| Crystal | Space group | System | Method | ¹⁴N A-tensor eigenvalue of smallest magnitude [MHz] | Intermediate-magnitude principal value of the ¹⁴N hyperfine tensor [MHz] | A(¹⁴N) principal value (largest in magnitude) [MHz] | Core spin-polarisation contribution to the ¹⁴N Fermi contact term [MHz] |
|---|---|---|---|---|---|---|---|
| h-BN | P63/mmc | C on N's site next to a vacancy of N, at the measured lattice, charge +1, spin 1/2, about Cs symmetry, nucleus: N with 3 B at 1.41 to 1.49 Å, 2.5 Å from the atom with the most spin | HSE06 | -0.78 | -1.40 | 8.22 | -3.16 |